Formula & Space group & Case & Method & Result \\
\hline
monoclinic Na$_3$Cu$_9$Hf$_4$Ti$_2$O$_{18}$ & C2, No. 5 & - & r2SCAN & bulk modulus 119 GPa \\
tetragonal Pd$_3$BeZn$_2$ & P4/mmm, No. 123 & spin-orbit: if heavy & r2SCAN & phonon-limited resistivity at 300 K along the best direction in r2SCAN, with any correction for spin-orbit coupling 3.50 μΩ cm; ratio of the highest to the lowest resistivity by direction in r2SCAN, with any correction for spin-orbit coupling 1.58; phonon-limited resistivity at 77 K by Ziman's formula in r2SCAN, with any correction for spin-orbit coupling 0.71 μΩ cm; rise of the phonon-limited resistivity with temperature at 300 K in r2SCAN, with any correction for spin-orbit coupling 0.376 % per K; Drude lifetime of the electrons at 300 K in r2SCAN, with any correction for spin-orbit coupling 21.0 fs; plasma energy in r2SCAN, with any correction for spin-orbit coupling 7.10 eV \\
GaP & - & - & TASK & computed excess of the least direct gap over the band gap in TASK 0.81 eV \\
LiMg3Pd3GeSb2 & Imm2 & - & r²SCAN+rVV10 & bulk modulus 91 GPa \\